{"formula": "Ti3MoC4", "sg": "R-3m", "case": "(11-20) surface, 4.6 Å film", "xc": "DFT (r2SCAN)", "average nearest-neighbor distance ⟨d_NN⟩ [Å]": 2.095, "separation of the film's two opposite outermost atomic planes [Å]": 3.156, "closest atom–atom distance [Å]": 2.033}
{"formula": "HfGe2Si3N8", "sg": "R-3m", "case": "In substituting for Si, 1 in 6", "xc": "DFT (r2SCAN)", "energy of substitution [eV]": 5.19}
{"formula": "orthorhombic Ta4ScV7", "sg": "C222_1, No. 20", "case": "middle pair", "xc": "PET-OMat-S (machine-learned potential)", "remark": "doubtful: the cell, or its vacuum, may be too small for this result", "energy of the pair relative to the two isolated defects [eV]": -0.285}
{"formula": "monoclinic MgPbS2 (100) surface", "sg": "C2/m, No. 12", "case": "14.0 Å film", "xc": "DFT (PBEsol)", "electron affinity χ [eV]": 3.18}
{"formula": "hexagonal SrAl2As2", "sg": "P6_3/mmc, No. 194", "case": "neutral Sr_i defect, 40-atom cell", "xc": "B1WC", "remark": "doubtful", "calculated largest energy gap near the Fermi level [eV]": 0.701, "calculated E_LUMO − E_HOMO [eV]": 0.701}
{"formula": "hexagonal UAu2 (10-10) surface", "sg": "P6/mmm, No. 191", "case": "12.4 Å film", "xc": "DFT (PBEsol)", "remark": "not the ground state", "WF [eV]": 4.75}
{"formula": "monoclinic Cs2Hg3Se4", "sg": "C2/m, No. 12", "case": "neutral Se_Hg defect (next to 2 Se), 36-atom cell", "xc": "DFT (PBEsol)", "mean radial shift ⟨Δr⟩ of the defect's first neighbours (negative if inward) [Å]": -0.274, "maximum host-atom displacement [Å]": 0.421}
{"formula": "orthorhombic NaCuF3 (001) surface", "sg": "Pnma, No. 62", "case": "5.4 Å film", "xc": "r2SCAN+D4", "electron affinity χ [eV]": 5.14}
{"formula": "cubic W6IrCo", "sg": "Pm-3, No. 200", "case": "Au_Ir defect, 1 in 4", "xc": "PBEsol+DMFT", "largest long-lived d-shell local moment in the paramagnetic state [Bohr magnetons]": 0.448, "highest instantaneous on-site magnetic moment of the d electrons [Bohr magnetons]": 1.548}
{"formula": "monoclinic NaO2Cl (100) surface", "sg": "C2/c, No. 15", "case": "8.7 Å film", "xc": "TASK", "electron affinity χ [eV]": 1.24}
{"formula": "In2GaBSb4", "sg": "Pmm2", "case": "neutral Ga vacancy, 32-atom cell, from the pure elements", "xc": "DFT (r2SCAN)", "defect formation enthalpy ΔH_f [eV]": 1.92}
{"formula": "trigonal Zr6RuBi2", "sg": "P31m, No. 157", "case": "Na_Zr defect (14-fold site), 1 in 18", "xc": "hybrid DFT (HSE06)", "energy of substitution [eV]": 1.77}
{"formula": "TiGeO4", "sg": "P21/c", "case": "(001) surface, 4.9 Å film", "xc": "DFT (r2SCAN)", "average nearest-neighbor distance ⟨d_NN⟩ [Å]": 1.807, "separation of the film's two opposite outermost atomic planes [Å]": 3.953, "closest atom–atom distance [Å]": 1.791}
{"formula": "In3Ga3PAs5", "sg": "Cm", "xc": "DFT (r2SCAN)", "a-axis lattice constant [Å]": 15.37, "lattice constant b [Å]": 4.113, "c-axis length [Å]": 9.891}
{"formula": "orthorhombic HgZnS2 (110) surface", "sg": "Pmn2_1, No. 31", "case": "10.6 Å film", "xc": "DFT (LDA)", "remark": "doubtful: it includes the strain energy of another functional's geometry", "surface energy σ [J/m²]": 0.68}
{"formula": "hexagonal Ta2MoCrN4 (11-20) surface", "sg": "P-6m2, No. 187", "case": "7.1 Å film", "xc": "DFT (r2SCAN)", "WF [eV]": 4.12}
{"formula": "SrMnNiAs2", "sg": "I-4m2", "case": "Co substituting for Mn, 1 in 5", "xc": "DFT (r2SCAN)", "remark": "doubtful: two programs disagree under PBEsol", "c-axis length [Å]": 12.04}
{"formula": "tetragonal Co2PdSi2 (100) surface", "sg": "P4/mbm, No. 127", "case": "6.6 Å film", "xc": "r2SCAN+rVV10", "WF [eV]": 4.96}
{"formula": "tetragonal LaCoPdP2 (110) surface", "sg": "P4/nmm, No. 129", "case": "6.2 Å film", "xc": "r2SCAN+rVV10", "DOS within ~0.2 eV of E_F [states/eV per atom]": 0.642}
{"formula": "tetragonal HfIrGa5", "sg": "P4/mmm, No. 123", "case": "Ge_Ga defect (12-fold site), 10% Ge", "xc": "SCAN+rVV10", "DOS within ~0.4 eV of E_F [states/eV per atom]": 0.349}
{"formula": "hexagonal Au5Al (10-10) surface", "sg": "P-62m, No. 189", "case": "8.6 Å film", "xc": "HSE12s", "remark": "doubtful: it includes the strain energy of another functional's geometry", "surface energy σ [J/m²]": 0.96}
{"formula": "cubic Cs3ScF6", "sg": "Fm-3m, No. 225", "xc": "DFT (LDA)", "formation energy [eV per atom]": -3.48}
{"formula": "monoclinic Mg2PtAg3O6", "sg": "C2/m, No. 12", "xc": "DFT (r2SCAN)", "DOS within ~0.4 eV of E_F [states/eV per atom]": 0.459}
{"formula": "BeCd3SeTe3", "sg": "Cm", "xc": "HISS", "bulk modulus B [GPa]": 48}